Computed values

When ZrCl4 adsorbed on bare α-quartz SiO2(0001), closed by siloxane bridges (coverage 0.70 per nm², intact) is calculated with ωB97M-V//r2SCAN+rVV10 (remark: not checked against measurements), the electronic adsorption energy ΔE_ads, exothermic negative is -0.45 eV.
We ran ωB97M-V//ωB97X-D3(BJ) on the gas-phase dissociation ZrCl3(NEt2)⁺ → ZrCl2(NEt2)⁺ (rearranged) + Cl (remark: not checked against measurements) and found that its dissociation energy D_0 is 3.18 eV.